Computed values

The band of the O-H stretch of hydrogen-bonded OH bonded to Si (the 2nd highest in wavenumber of 3 such; one mode per cell) at the reacting site before the step O-H* + SiMe3Cl → O-SiMe3* + HCl on amorphous SiO2 with 4.1 OH per nm² (1.5 nm² cell) was studied in r2SCAN+rVV10 (remark: one small patch, and a learned potential made the glass), where its mean length of the bonds involved in the stretch equals 0.972 angstrom, its interatomic force constant along the bond axis, from the Cartesian Hessian equals 44.3 eV/Å² and its hydrogen-bonding distance r(H···O) equals 1.89 angstrom.
Within DFT-PBEsol, the band of the Si-C stretch of CH3 bonded to Si (mixed with the wag of SiH2 bonded to C and Si; one mode per cell) at the reacting site after the step SiH3CH3(g) → SiH2CH3* + H* (at the two atoms of one dimer (bare Si and bare Si)) on Si(001)-2×1 surface without adsorbates (simulation cell of 2.4 nm²) (remark: the product may have lower forms) is found to have a mean length of the bonds involved in the stretch of 1.874 angstrom.